Computed values

compound & system & theory & remark & highest harmonic normal-mode frequency of the guest with all host atoms fixed [cm⁻¹] & 2nd highest harmonic vibrational frequency of the guest (sheet fixed) [cm⁻¹] \\
\hline
isolated Br atom on a free-standing pristine graphene sheet & permeation TS & r²SCAN+rVV10 & bonds of the sheet break open & 248 & 139 \\